First-principles data

When ordered MnCoPdGa0.5Al0.5 [P-4m2] is calculated with DFT-r2SCAN, the plasma frequency is 5.68 eV, the root-mean-square Fermi velocity is 8.16 ×10⁵ m/s, the figure of merit ρ_0λ is 13.4 ×10⁻¹⁶ Ω m², the smallest intraband plasma frequency is 5.67 eV, the maximum plasma frequency is 5.69 eV and the product of bulk resistivity and mean free path (ρ_0λ) along the optimal axis is 13.3 ×10⁻¹⁶ Ω m².
When La3RhPt8 [R-3m] is calculated with DFT-r2SCAN, the plasma frequency is 2.92 eV, the root-mean-square Fermi velocity is 2.82 ×10⁵ m/s, the figure of merit ρ_0λ is 17.5 ×10⁻¹⁶ Ω m², the smallest intraband plasma frequency is 2.19 eV, the maximum plasma frequency is 3.23 eV and the product of bulk resistivity and mean free path (ρ_0λ) along the optimal axis is 14.5 ×10⁻¹⁶ Ω m².
When CaNbRu2 [P4/mmm] is calculated with DFT-r2SCAN, the plasma frequency is 5.11 eV, the root-mean-square Fermi velocity is 6.97 ×10⁵ m/s, the figure of merit ρ_0λ is 13.5 ×10⁻¹⁶ Ω m², the smallest intraband plasma frequency is 4.33 eV, the maximum plasma frequency is 5.45 eV and the product of bulk resistivity and mean free path (ρ_0λ) along the optimal axis is 12.1 ×10⁻¹⁶ Ω m².
When Mg2NbRh3 [P-3m1] is calculated with DFT-r2SCAN, the plasma frequency is 2.48 eV, the root-mean-square Fermi velocity is 4.46 ×10⁵ m/s, the figure of merit ρ_0λ is 38.0 ×10⁻¹⁶ Ω m², the smallest intraband plasma frequency is 2.40 eV, the maximum plasma frequency is 2.63 eV and the product of bulk resistivity and mean free path (ρ_0λ) along the optimal axis is 33.4 ×10⁻¹⁶ Ω m².
We ran DFT-r2SCAN on Sc3Ir5B2 [P4/mbm] and found that its plasma frequency is 1.85 eV, its root-mean-square Fermi velocity is 3.66 ×10⁵ m/s, its figure of merit ρ_0λ is 59.1 ×10⁻¹⁶ Ω m², its smallest intraband plasma frequency is 1.70 eV, its maximum plasma frequency is 2.13 eV and its product of bulk resistivity and mean free path (ρ_0λ) along the optimal axis is 36.1 ×10⁻¹⁶ Ω m².
We ran DFT-r2SCAN on VPd8Cu2 [C2/m] and found that its plasma frequency is 3.25 eV, its root-mean-square Fermi velocity is 2.64 ×10⁵ m/s, its figure of merit ρ_0λ is 15.4 ×10⁻¹⁶ Ω m², its smallest intraband plasma frequency is 3.19 eV, its maximum plasma frequency is 3.32 eV and its product of bulk resistivity and mean free path (ρ_0λ) along the optimal axis is 14.4 ×10⁻¹⁶ Ω m².
When hollandite KRu4O8 is calculated with DFT-r2SCAN, the plasma frequency is 1.28 eV, the root-mean-square Fermi velocity is 1.45 ×10⁵ m/s, the figure of merit ρ_0λ is 50.8 ×10⁻¹⁶ Ω m², the smallest intraband plasma frequency is 0.38 eV, the maximum plasma frequency is 2.16 eV and the product of bulk resistivity and mean free path (ρ_0λ) along the optimal axis is 18.1 ×10⁻¹⁶ Ω m².
We ran r2SCAN+rVV10 on Y3Te4 [I4/mmm] and found that its plasma frequency is 3.30 eV, its root-mean-square Fermi velocity is 6.87 ×10⁵ m/s, its figure of merit ρ_0λ is 31.3 ×10⁻¹⁶ Ω m², its smallest intraband plasma frequency is 2.93 eV, its maximum plasma frequency is 3.48 eV and its product of bulk resistivity and mean free path (ρ_0λ) along the optimal axis is 29.2 ×10⁻¹⁶ Ω m².